crystal & space group & method & result \\
\hline
hexagonal ScTi$_{2}$Zn$_{6}$ & No. 191 & r2SCAN & elastic stiffness constant C$_{11}$ 221 GPa; elastic stiffness constant C$_{12}$ 57.9 GPa; elastic stiffness constant C$_{13}$ 54.7 GPa; elastic stiffness constant C$_{33}$ 152 GPa; elastic stiffness constant C$_{44}$ 66.5 GPa \\
orthorhombic Rb$_{2}$Ni$_{3}$Te$_{4}$ & No. 69 & r2SCAN+rVV10 & m$_{e}$* 0.72 m0 \\
cubic Ba$_{2}$AlPaS$_{6}$ & No. 225 & r2SCAN+rVV10 & calculated band-gap energy 1.60 eV \\
triclinic Ir$_{2}$Cd$_{3}$H$_{12}$ & No. 1 & r2SCAN shifted to the HSE06 gap & E$_{onset}$ (direct absorption, α = 1/μm) 4.36 eV; calculated absorption onset relative to the band gap 0.80 eV; E$_{onset}$ (direct absorption, α = 10/μm) 4.84 eV; absorption coefficient at 589 nm from direct transitions 0.00 per μm; ideal PCE at 0.5 μm absorber thickness (direct transitions only) 0.0 % \\